DFT results

Crystal & Space group & Method & Energy of formation [eV per atom] \\
\hline
PdInSn & Amm2 & PBEsol & -0.34 \\